a shorted capacitor of wurtzite Al0.67Sc0.33N (0001) between Pt(111) electrodes, 8 cation planes thick, ordered alloy with zigzag chains of the rarer cation, fcc Pt strained to fit the film, abrupt single-domain model, at the interface that the polarization points away from
functional: r²SCAN+rVV10
remark: not checked against measurements
areal density of contacts from the film's Al to the electrode's Pt: 21.7 per nm²
shortest length of contacts from the film's Al to the electrode's Pt: 3.01 Å
mean length of contacts from the film's Al to the electrode's Pt: 3.05 Å